DFT results

Compound & Symmetry & System & experiment & Theory & Remark & γ$_{surf}$ [J/m²] \\
\hline
(1 1 0) magnesium oxide surface & - & 11.9 Å thick film & MgO (Fm-3m): surface energy 1.2 J/m² (experimental) & LDA & doubtful: it includes the strain energy of another functional's geometry & 2.53 \\
(11$\bar{2}$0) Ga$_2$PAs surface & P3m1 & 5.9 Å thick film & - & PBEsol & - & 0.72 \\
(1 1 0) tetragonal germanium disulfide surface & I$\bar{4}$2d & 5.9 Å thick film & - & PBEsol+D3(BJ) & doubtful: it includes the strain energy of another functional's geometry & 0.81 \\
(1 1 0) silicon diselenide surface & I$\bar{4}$2d & 8.5 Å thick film & - & PET-MAD-S 1.6 (machine-learned potential) & - & 0.55 \\
FeGe2 & I4/mcm & (101) surface, 7.5 Å film & - & MACE-MPA-0 (machine-learned potential) & not the ground state & 1.02 \\
(1 0 0) columbite-type tin dioxide surface & - & 9.6 Å thick film & - & PBE & - & 1.47 \\
Ru2GeSi & P21 & (100) surface, 9.6 Å film & - & SevenNet-l3i5 (machine-learned potential) & - & 1.51 \\
(1 0 0) matlockite-type BaFCl surface & - & 4.4 Å thick film & - & LDA & doubtful: it includes the strain energy of another functional's geometry & 0.42 \\
(0 1 0) GaSc$_2$N$_3$ surface & Immm & 4.5 Å thick film & - & WC & doubtful: it includes the strain energy of another functional's geometry & 0.99 \\
(1 0 0) lanthanum tantalate surface & I$\bar{4}$m2 & 4.0 Å thick film & - & r2SCAN & - & 0.52 \\
(0 0 1) titanium dioxide surface & Pnma & 4.5 Å thick film & TiO2 (rutile, P42/mnm): mean surface energy 2.2 J/m² (anhydrous surface) & LDA+U & doubtful: it includes the strain energy of another functional's geometry & 1.01 \\
Nb2Mo3 & I4/mmm & (110) surface, 9.0 Å film & - & PBEsol & - & 2.87 \\